Computed values

Crystal & Case & Theory & Mean Os-C bond length [Å] & Shortest intermolecular C-H contact [Å] & Shortest intermolecular H-H contact [Å] & Shortest intermolecular C-C contact [Å] \\
\hline
solid Os(C5Me5)(C10H11) (C10H11 has SMILES [CH2-]C(C)=Cc1ccccc1) & molecular crystal, space group P21/c, 4 formula units per primitive cell, hypothetical packing copied from the Ru analogue & rev-vdW-DF2 & 2.215 & 2.64 & 2.15 & 3.49 \\